Compound, Symmetry, System, Method, net magnetization [μB per atom]
MnTeS2, R-3m, "+2% biaxial strain in the (0001) plane, other dimensions held", LDA, 0.49